α-Al2O3 (R-3c), Ga on Al's site next to Si on Al's site, charge +1 by r2SCAN (remark: such values missed their lab check, which had only other elements) -> initial-state Al 2p binding-energy shift from the perfect crystal (one atom 2.1 Å from the defect's centre) 0.41 eV, initial-state Al 2p binding-energy shift from the perfect crystal (one atom 4.0 Å from the defect's centre, the lower in value of 2 sorts there) 0.41 eV, initial-state Al 2p binding-energy shift from the perfect crystal (one atom 4.0 Å from the defect's centre, the higher in value of 2 sorts there) 0.47 eV